{"formula": "ZnSrSi", "sg": "P63/mmc", "xc": "DFT-r2SCAN", "remark": "doubtful: the average over energy may be far from the value at the Fermi level itself, and can even change the other way", "electronic density of states near the Fermi level (within about 0.4 eV) [states/eV per atom]": 0.222}
{"formula": "ZnCu2AuY4", "sg": "R-3m", "xc": "DFT-PBEsol", "remark": "without LO-TO splitting", "top zone-centre optical mode [1/cm]": 164}
{"formula": "CuIr3Hf4", "sg": "Pmm2", "case": "manganese atom occupying a copper lattice site, 1 in 4", "xc": "DFT-r2SCAN", "lattice parameter a [Å]": 3.148, "b lattice parameter [Å]": 4.413, "lattice constant c [Å]": 10.13, "average distance from the impurity site to the 11 nearest atoms [Å]": 2.811, "relative change in mean atomic volume [%]": -0.501}
{"formula": "InTi4C2P", "sg": "P-6m2", "case": "magnesium atom occupying a titanium lattice site (site 2 of 2), 1 in 16", "xc": "DFT-r2SCAN", "lattice parameter a [Å]": 3.168, "lattice constant c [Å]": 12.85, "average distance from the impurity site to the 3 nearest atoms [Å]": 2.257, "relative change in mean atomic volume [%]": 0.908}
{"formula": "Be2MgP2(11-20) surface", "sg": "P-3m1", "case": "7.3 Å film", "xc": "WC", "remark": "doubtful: it includes the strain energy of another functional's geometry", "specific surface energy [J/m2]": 1.15}
{"formula": "Ti3Pd4Ag", "sg": "Pmma", "case": "Li substituting for Pd (site 2 of 2), 1 in 16", "xc": "PET-OMat-S (machine-learned potential)", "energy of substitution [eV]": 1.11}
{"formula": "Sn2Ti2ZrS10", "sg": "P3m1", "case": "phosphorus atom occupying a sulfur lattice site (site 6 of 10), 1 in 30", "xc": "MACE-MPA-0+D3(BJ) (machine-learned potential)", "energy of substitution [eV]": 1.81}
{"formula": "Cs2CdNiF6", "sg": "Fm-3m", "case": "neutral Cs vacancy, 30-atom cell", "xc": "DFT-HSE06", "remark": "not the ground state; doubtful: the run may have ended in a false, metastable or unconverged electronic or spin state", "calculated largest E_g near the Fermi energy [eV]": 3.433, "calculated E_LUMO − E_HOMO [eV]": 0.000}